1. InGaZnO₄ in the amorphous phase, O atom (bonded to 2 In and 1 Ga; 3.43 Å from the defect) at an O vacancy holding one H (charge -1; as H on metal; the missing O was bonded to 2 Ga and 1 Zn; nearest metals In at 2.0 Å, In at 2.1 Å, In at 2.4 Å, Ga at 2.8 Å and Ga at 3.5 Å): HSE06 on r²SCAN geometries (remark: such values missed their lab check; a learned potential made the glass; it may ionize in a larger cell; metals trap two of the electrons, and in HSE06 such forms are almost never as stable as charge +1) C_Q (e²qQ/h) of ¹⁷O 5.75 MHz